Simulation summary

alpha-Al$_2$O$_3$ [R-3c], carbon-gallium pair (CO–GaAl), charge state 0, total spin 1, approximate point group C1 by HSE06 => integrated spin density summed over all Al sites 0.17 electrons, integrated spin density summed over all C sites 1.43 electrons, integrated spin density summed over all Ga sites 0.03 electrons, integrated spin density summed over all O sites 0.38 electrons